Calculations on S on Si's site near the interface of pseudomorphic Si0.75Ge0.25 on Si(001) (at a depth of 3.4 Å in the Si from interface 1) with r²SCAN (remark: one site in one model; the same calculation in HSE06 missed its lab check) yield a trap energy E_T − E_V for the +1/0 transition, with respect to the Si₀.₇₅Ge₀.₂₅ valence band of 0.34 eV.
With TASK, we obtain for interstitial H near SiO₂ on Si-strained Si₀.₇₅Ge₀.₂₅(001) (1.0 Å from interface 2 in a-SiO₂, bonded to 1 O for q = +1 and to 1 Si for q = -1) (remark: one site in one model; a metastable level in HSE06; its rebonding leaves an atom further out short of a bond; the same calculation in HSE06 missed its lab check) a trap energy E_T − E_V for the +1/0 transition, with respect to the Si₀.₇₅Ge₀.₂₅ valence band of 0.03 eV and a trap energy E_T − E_V for the 0/-1 transition, with respect to the Si₀.₇₅Ge₀.₂₅ valence band of 0.55 eV.
Calculations on O_i near the HfO₂/SiO₂/Si₀.₇₅Ge₀.₂₅(001) interface (Si₀.₇₅Ge₀.₂₅ strained to Si) (a-SiO₂ region, 0.9 Å from interface 1 (top face of Si₀.₇₅Ge₀.₂₅(001) facing SiO₂), 2×Si at q = 0, 2×Si at q = -2) with HSE (remark: one site in one model; a metastable level; its rebonding leaves an atom further out short of a bond; the defect moves or rebonds away from this site; not converged with the cell's size; this method missed its lab check) yield a trap energy E_T − E_V for the 0/-1 transition, with respect to the Si₀.₇₅Ge₀.₂₅ valence band of 0.55 eV, an energy from the 0/-1 defect transition level up to the Si₀.₇₅Ge₀.₂₅ CBM of 0.36 eV, a thermodynamic transition level ε(0/-1) relative to the valence band maximum of amorphous SiO₂ of 4.71 eV, a separation between the amorphous SiO₂ conduction-band edge and the 0/-1 trap level, E_C − E_t of 2.76 eV, a thermodynamic transition level ε(0/-1) relative to the valence band maximum of amorphous HfO₂ of 4.01 eV and a separation between the amorphous HfO₂ conduction-band edge and the 0/-1 trap level, E_C − E_t of 1.55 eV.